Within DFT (PBEsol), Rb2PNO6 (space group Pm, no. 6) is found to have an average of the 12 shortest interatomic distances from the Rb site of 3.148 Å. RbTaO3 (rubidium tantalate) (space group Amm2, no. 38) (using the KTaO3 cell parameters) was studied in DFT (PBE), where its average of the 12 shortest interatomic distances from the Rb site equals 2.851 Å. Rb2O6IBr (space group Cm, no. 8) (using the Cs2O6IBr cell parameters) was studied in DFT (PBEsol), where its average of the 12 shortest interatomic distances from the Rb site equals 3.304 Å.